Calculations on CrRh4 in I4/m (-2% biaxial strain in the (001) plane) with PBEsol yield an atomic volume of 12.9 A^3/atom.

Calculations on HgMnH6 in C2/m with HSE06 yield a net spin moment of 0.38 μB/atom.